{"formula": "amorphous Al2O3 surface with OH at an areal density of 7.2 nm⁻²", "case": "C atom (bonded to 2 H, O and C; one of 4 alike) of intact adsorbed Hf(OEt)4, surface concentration Γ = 0.45 nm⁻²", "xc": "PBEsol ΔSCF on r2SCAN+rVV10 geometries", "remark": "its lab check passed, but had no case like this; one small patch, and a learned potential made the glass; the surface is metastable, as it has a lower form; a bond of the surface opens", "C 1s binding energy (referenced to the vacuum level of the adsorbate-free surface, calibrated to one measured line) [eV]": 290.84}
{"formula": "Cl-exchanged Ge(111):H (one H per top Ge atom) with 2.4 H per nm² converted to Cl", "case": "removal of one surface atom as GeCl(g), 1.25 nm² slab cell", "xc": "rev-vdW-DF2//r2SCAN+rVV10", "remark": "not checked against measurements; an upper bound", "lowest removal energy found among the sites, with any ligands supplied by the surface [eV]": 4.13}